Computed values

* 4H-SiC (space group P63mc), interstitial Ta, 4H polytype, charge +2, spin 1/2, about Cs symmetry, nucleus: C with 4 Si at 1.77 to 1.90 Å, 4.09 Å from the atom with the most spin, mean of 2 alike: DD-PBE0 on HSE06 geometries isotropic HFCC for ¹³C 10.6 MHz, dipolar ¹³C hyperfine coupling constant T (A∥ = a_iso + 2T) 1.37 MHz, site spin magnetisation (Voronoi-cell integration) 0.010 electrons